Computed values

1. Cs2NiH6 (Fm-3m): hybrid DFT (HSE06) calculated direct gap E_g^dir 4.50 eV, calculated band gap with SOC 4.42 eV
2. Mg3Ga12Sn (P4/mmm): DFT (r2SCAN) plasma frequency ω_p 8.17 eV, r.m.s. Fermi speed 12.0 ×10⁵ m/s, figure of merit ρ_0λ 9.25 ×10⁻¹⁶ Ω m², lowest plasma frequency ω_p 7.45 eV, maximum plasma frequency 8.51 eV, resistivity × MFP along the best axis 8.65 ×10⁻¹⁶ Ω m²
3. tetragonal Ca₂Pd₄GaAs₃ (calcium palladium gallium arsenide) (P4̄m2): DFT (r2SCAN) Ga quadrupolar coupling constant C_Q (absolute value) 25.9 MHz, highest nuclear quadrupole resonance frequency of gallium 12.9 MHz
4. rhombohedral La₄Zn₂GaAl intermetallic (R3̄m): DFT (r2SCAN) shortest La–Zn distance 3.22 Å, shortest La–Ga distance 3.23 Å, shortest La–Al distance 3.29 Å